Simulation summary

According to MACE-MPA-0 (machine-learned potential), tetragonal LaRh2Zn4 (space group No. 139) has an elastic modulus C44 of 26.48 GPa, a Hill-averaged Poisson ratio of 0.347, a v_L (polycrystal) of 4.242 km/s, an isotropic aggregate V_S of 2.051 km/s and a Debye characteristic temperature from elastic data of 266.9 K.
At the SevenNet-0 (machine-learned potential) level, tetragonal FeCo2NiN (space group No. 123) shows an elastic modulus C44 of 48.94 GPa, a Hill-averaged Poisson ratio of 0.361, a v_L (polycrystal) of 6.362 km/s, an isotropic aggregate V_S of 2.968 km/s and a Debye characteristic temperature from elastic data of 456.5 K.